First-principles data

1. rubidium calcium chloride (RbCa2Cl5) in Immm: r2SCAN+rVV10 energy above hull (E_hull) 20 meV per atom, energy of cohesion 4.16 eV atom⁻¹, crystallographic density Dx 2.69 g/cc
2. lithium uranium plutonium bromide (Li2UPuBr8) in P2/m: r2SCAN+U density of states effective mass for electrons 13 m₀, effective density of states at the conduction band edge at room temperature 1.2e+21 per cm³, CB1–CB2 separation within the CBM spin channel 0.15 eV, energy of the opposite-spin conduction band minimum above the CBM 1.72 eV, effective mass of holes 44 m₀, hole DOS mass mdh 12 m₀
3. cesium rubidium lead fluoride (CsRbPbF6) in P312: r²SCAN hole eff. mass (ab plane) 26 m₀, hole effective mass along [001] 13 m₀
4. intermetallic RbIrCdIn2 in P4/mmm: r²SCAN real dielectric function ε1(633 nm) 15, optical dielectric constant (imaginary part, 633 nm) 11
5. Co2Fe3Cr(PO4)6 in R3: r2SCAN+U energy above hull (E_hull) 41 meV per atom, crystallographic density Dx 3.51 g/cc
6. Y6In5Al in Cmmm: r²SCAN electron occupation of the 4d subshell per yttrium atom 2.1, centre of gravity of the occupied Y 4d states with respect to the Fermi energy -2.07 eV, electron occupation of the 5s subshell per indium atom 1.2, centre of gravity of the occupied In 5s states with respect to the Fermi energy -6.00 eV, electron occupation of the 5p subshell per indium atom 2.2, centre of gravity of the occupied In 5p states with respect to the Fermi energy -2.33 eV
7. titanium cobalt nickel germanide (TiCoNiGe) in F-43m: r²SCAN shortest Co–Ge bond length 2.53 angstrom, shortest Ti–Co bond length 2.53 angstrom, shortest Ti–Ni bond length 2.53 angstrom
8. intermetallic YCuGa3 in I-4m2: r²SCAN DOS(EF) 0.19 per eV per atom
9. BaTh(PO4)2 in C2/c: r²SCAN modulus of the thorium nuclear quadrupole coupling e²Qq/h 2272 MHz, highest-frequency Th NQR line 671 MHz, Vzz at the P nucleus -0.65 ×10²¹ V/m², ηQ(P) 0.94
10. alpha-Co3Sn2: r²SCAN Co 3d projected DOS at the Fermi level (states/eV per Co atom) 0.85, Sn 5s projected DOS at the Fermi level (states/eV per Sn atom) 0.033, Sn 5p projected DOS at the Fermi level (states/eV per Sn atom) 0.21
11. SnB2S4 in P21/c: r²SCAN cell volume per atom 18.8 Å³/atom
12. RbNi(CO3)2 in C2/c: r2SCAN+U modulus of the nickel nuclear quadrupole coupling e²Qq/h 16.4 MHz, highest-frequency Ni NQR line 8.22 MHz, Vzz at the C nucleus 2.79 ×10²¹ V/m², ηQ(C) 0.04
13. scandium titanium zinc carbide (Sc2TiZnC) in P4/mmm: r²SCAN total magnetic moment per atom 0.00 Bohr magnetons per atom
14. NiPSe4 in C2/m: r2SCAN+rVV10 reflectance dip wavelength 550 nm, reflectance at the dip 39 %
15. kalicinite (potassium hydrogen carbonate): r2SCAN+rVV10 bulk-to-shear modulus ratio 2.60, longitudinal sound velocity vL 4.49 km/s, vt 2.26 km/s, mean sound velocity vm 2.54 km/s, Debye temperature θD 329 K, κL,min 0.95 W/(m K)
16. intermetallic Co2Pt in Cm: r²SCAN Co 3d projected DOS at the Fermi level (states/eV per Co atom) 0.87, Pt 5d projected DOS at the Fermi level (states/eV per Pt atom) 0.34
17. Zr3RhPt2In2Al in Amm2: r²SCAN shortest Rh–Al bond length 2.48 angstrom, shortest Pt–Al bond length 2.67 angstrom, shortest Rh–In bond length 2.72 angstrom, shortest Zr–Pt bond length 2.77 angstrom
18. Sc4GeAs2Se in P2/m: r²SCAN stiffness coefficient c44 69.2 GPa, stiffness coefficient c55 68.7 GPa, stiffness coefficient c66 55.3 GPa, stiffness coefficient c15 -18.3 GPa, stiffness coefficient c25 19.3 GPa, stiffness coefficient c35 -2.4 GPa
19. Y4AuGa3 in Pmm2: r²SCAN absorptive part of the interband relative permittivity at 0.5 eV 60, absorptive part of the interband relative permittivity at 0.75 eV 38, absorptive part of the interband relative permittivity at 1 eV 36, absorptive part of the interband relative permittivity at 1.25 eV 26, absorptive part of the interband relative permittivity at 1.5 eV 18, absorptive part of the interband relative permittivity at 2 eV 13
20. potassium scandium uranium telluride (K4Sc3UTe8) in R-3m: r2SCAN+rVV10 uranium 5f band centre (filled states only, valence band top at zero) -0.22 eV, electron occupation of the 5s subshell per tellurium atom 1.7, tellurium 5s band centre (filled states only, valence band top at zero) -11.37 eV, electron occupation of the 5p subshell per tellurium atom 4.8, tellurium 5p band centre (filled states only, valence band top at zero) -2.98 eV
21. PtS2Cl2 in C2/m: r2SCAN+rVV10 shifted to the HSE06 gap static refractive index n(0) 3.18, high-frequency dielectric constant 10.1, RI at 589 nm 4.43, long-wavelength birefringence 0.896, optical birefringence at 589 nm 2.563, photon energy at which the direct absorption coefficient reaches 1 μm⁻¹ 1.45 eV
22. cesium copper niobium sulfide (Cs2CuNbS4) in Fddd: r2SCAN+rVV10 density of states effective mass for electrons 1.7 m₀, effective density of states at the conduction band edge at room temperature 5.7e+19 per cm³, E_CB2 − E_CB1 0.07 eV, effective mass of holes 2.0 m₀, hole DOS mass mdh 3.0 m₀, effective density of states in the valence band at room temperature 1.3e+20 per cm³
23. lithium cobalt oxide (Li3CoO3) in P-1: r2SCAN+U shortest Co–O bond length 1.80 angstrom, shortest Li–O bond length 1.90 angstrom
24. HfCu4ZnAl2 in R-3m: r²SCAN resistivity–mean free path product along the worst axis 13.9 ×10⁻¹⁶ Ω m²